We ran GGA-PBE on a (100) film of ScAg2 (≈7 Å thick, Ag → Mg substitution at the outermost Ag sites) and found that its work function is 3.56 eV.
We ran SevenNet-l3i5 (machine-learned potential) on a neutral S vacancy (V_S) in galena (PbS) in Fm-3m (Pb-rich environment, 32 atoms per supercell) and found that its formation energy is 0.82 eV.
We ran GGA-PBEsol on a neutral Sr vacancy (V_Sr) in antiferrodistortive SrTiO3 (cell size N_atoms = 40) and found that its mean outward shift of the defect site's first shell of neighbours is 0.076 Å and its largest shift of a host atom is 0.245 Å.
We ran GLLB-SC on a (100) film of ZrO2 (about 9 Å thick) and found that its theoretical smallest direct gap is 5.933 eV.
We ran GGA-PBEsol on neutral antisite Mo on the W sublattice (Mo_W) in W2MoSi6 in C222 (relative to the pure elements, supercell of 36 atoms) and found that its formation energy is -0.59 eV.
When Al2O3(11-20) in R-3 (thickness t = 7.2 Å) is calculated with GGA-PBEsol, the electron affinity is 3.77 eV. Measurements on Al2O3 (phase not stated) find an electron affinity of 1.92 eV.
When HfWO4 in Cmmm is calculated with CHGNet 0.3.0 (machine-learned potential) (remark: doubtful: it relaxed to a cell whose proportions differ from the given one's by over 8%), the lowest optical phonon at the zone centre (negative if imaginary) is -387.7 cm⁻¹.
When Pb3SnGe2P6 in P31m is calculated with PBE+D3 (remark: doubtful: it includes the strain energy of another functional's geometry), the formation energy is 0.07 eV/atom.
When AlNi in P4/mmm is calculated with EAM (force field), the bulk modulus is 162 GPa. In the lab, AlNi (Pm-3m) shows a bulk modulus of 166 GPa.
When a sheet of In2SeS in R3m (2 layers) is calculated with PBE0@PBE (remark: doubtful), the electron affinity is 4.30 eV.
We ran r²SCAN on Ta on the W site (Ta_W) in MoPt2-type WPt2 (substitution level 1/9) and found that its density of states within about 0.4 eV of the Fermi level is 0.481 states/eV per atom.
When TaAl in Cmmm is calculated with GGA-PBE, the lattice constant a is 3.769 Å, the lattice constant b is 4.215 Å, the lattice constant c is 4.231 Å, the density is 10.27 g/cm³, the mean distance to the nearest neighbour is 2.827 Å and the shortest distance between two atoms is 2.827 Å.
When LuFeGaO4 in Cm is calculated with vdW-DF (remark: doubtful), the density of states within about 0.4 eV of the Fermi level is 0.413 states/eV per atom and the spin polarisation near the Fermi level is -93.85 %.
We ran GGA-PBEsol on the (11-20) surface of WC-type NbN in P-6m2 (5.9 Å film) and found that its surface energy is 3.17 J/m2.
We ran PBEsol+D3 on La3SiI5(001) in P-1 (thickness t = 9.1 Å) (remark: doubtful: it includes the strain energy of another functional's geometry) and found that its surface energy is 0.20 J/m2.
When HfSSe in P3m1 is calculated with PBE+rVV10L (remark: doubtful: it includes the strain energy of another functional's geometry), the formation energy is -1.48 eV/atom.
We ran RPBE on AlInSb2 in P4/mmm and found that its theoretical band gap is 0.00 eV.
When a neutral Pd vacancy (V_Pd) (site 2 of 2) in Pd6ZnPb in P4/mmm (cell size N_atoms = 32) is calculated with GGA-PBEsol, the density of states within about 0.4 eV of the Fermi level is 0.789 states/eV per atom.
When Ti3Pt3Ge2Si in P3m1 is calculated with GGA-PBEsol (remark: doubtful: it includes the strain energy of another functional's geometry), the formation energy is -0.89 eV/atom.
We ran PET-MAD-S 1.6+D3(BJ) (machine-learned potential) on a sheet of Bi2Te3 in R-3m (3L) and found that its cleavage energy is 0.33 J/m2.
When CuO(101) in P42/mmc (thickness t = 5.1 Å) is calculated with WC, the work function is 5.70 eV. In the lab, CuO (tenorite, C2/c) shows a work function of 5.3 eV.
We ran GGA-PBE on a neutral Al vacancy in ScGa2AlN4 in P-42m (32-atom cell, from the pure elements) and found that its formation energy is 8.64 eV.
When MgZnO2 in P4/mmm is calculated with r²SCAN, the energy of mixing from MgO and ZnO in the Fm-3m structure is -3.278 meV/atom.
We ran LDA on Co(111) in Fm-3m (thickness t = 12.0 Å) and found that its work function is 5.40 eV. When Co (fcc, Fm-3m) is measured, the work function is 5 eV.